Crystal & Symmetry & Case & measured & Method & Remark & Result \\
\hline
ZnIn4P4Se & R3m & +1.6% biaxial strain in the (0001) plane & - & PET-OMat-S (machine-learned potential) & - & cell volume per atom 26.6 Å³/atom \\
NiCuO6 & R-3 & keeping the NiCuF6 lattice & - & PBEsol+DMFT & - & largest persistent d-electron local moment in the paramagnet 0.011 μ_B; largest instantaneous d-shell magnetic moment 1.302 μ_B; quasiparticle mass enhancement 1/Z 1.009 \\
ScYAsSb & R3m & - & - & HISS & - & calculated E_gap 0.00 eV \\
Y2OsNiGe4 & Amm2 & - & - & SevenNet-0 (machine-learned potential) & doubtful: it relaxed to a cell whose proportions differ from the given one's by over 8%; without LO-TO splitting & highest Γ-point phonon frequency 288 cm⁻¹ \\
C18H10S4 & P-1 & at 4 GPa & - & HSE06+D3 & - & calculated Eg^dir 1.422 eV \\
SnTe3 & P4/mmm & - & - & HSE06 & doubtful & near-Fermi-level density of states (DOS, window half-width ≈ 0.2 eV) 0.388 states/eV per atom; mean magnitude of the group velocity on the Fermi surface 12.62 10⁵ m/s \\
Cs2Cu2HfSe4 & P1 & - & - & PBEsol & - & electron effective mass 1.33 mₑ \\
V2Se5 & P21/m & - & - & HSE06+D3(BJ) & - & calculated E_gap 0.00 eV \\
Al4BPAs4 & Imm2 & - & - & HSE06 & - & calculated E_gap 1.41 eV \\
C2MgN2Se2 & P2_1/c & at 3 GPa & - & rVV10 & doubtful & electron effective mass 1.22 mₑ \\
C15 LaFe2 & Fd-3m & - & - & HSE06 & - & cell volume per atom 19.4 Å³/atom \\
MgLa2GeO6 & R-3 & - & - & HSE06 & - & length of lattice vector a 5.515 Å; c-axis length 13.29 Å; mass per unit volume 6.699 g cm⁻³; nearest-neighbor distance averaged over all atoms 2.013 Å \\
Zr3W2 & I4/mmm & - & - & PET-MAD-S 1.6 (machine-learned potential) & - & cell volume per atom 19.9 Å³/atom \\
K2CdSnI6 & R3 & +2% biaxial strain in (0001), no Poisson relaxation & - & MGGAC & - & hole eff. mass (directional harmonic avg.) 0.999 mₑ \\
Cu2SiSe3 & Cm & ordered Cm structure with 50% unlike-atom pairs & - & rSCAN & - & R(589 nm) 30.43 %; real part of the complex refractive index at 589 nm 3.180; 589 nm extinction coefficient 0.900; real part of the complex refractive index at 193 nm 2.180; 193 nm extinction coefficient 1.997 \\
Sc6TeO12 & R-3 & - & - & HSE06 & - & calculated Eg^dir 5.533 eV; median optical excitation energy 10.38 eV \\
LaCl3 & P63/mmc & - & LaCl3 (P63/m): formation enthalpy = -1071.1 kJ/mol, or -2.7753 eV/atom (298.15 K) & r2SCAN & - & formation energy per atom -2.63 eV atom⁻¹ \\
Mo2S2SeTe & P3m1 & -3% biaxial strain in the (0001) plane & - & r²SCAN+D3(BJ) & - & cell volume per atom 19.2 Å³/atom \\
CsSe3 & P-1 & - & - & r2SCAN & - & calculated Eg^dir 1.258 eV \\
Pd2CuAl & P4/mmm & keeping the Pd2CuIn lattice & - & vdW-DF-C09 & - & near-Fermi-level density of states (DOS, window half-width ≈ 0.2 eV) 0.214 states/eV per atom; mean magnitude of the group velocity on the Fermi surface 5.488 10⁵ m/s \\
ScHfSb & P4/nmm & - & - & r2SCAN & - & elastic tensor component C33 175.9 GPa; elastic tensor component C44 38.13 GPa; Poisson's ratio (Hill) 0.314; polycrystalline longitudinal elastic wave velocity vl 4.197 km s⁻¹; transverse elastic wave velocity in the polycrystal 2.187 km s⁻¹; elastic-constant Debye temperature TD 256.7 K \\
Mn3Fe4Co & P2/m & at 10 GPa & - & PBEsol+DMFT & - & calculated E_gap 0.00 eV \\
CeZnIn & P6_3/mmc & (11-20) biaxial strain, ε = +2.25% & - & HSE06 & doubtful & cell volume per atom 25.1 Å³/atom \\
C26H18N4Ni & Cmc21 & at 4.5 GPa & - & rVV10 & doubtful: the cell isn't fully relaxed & hole eff. mass (directional harmonic avg.) 2.338 mₑ \\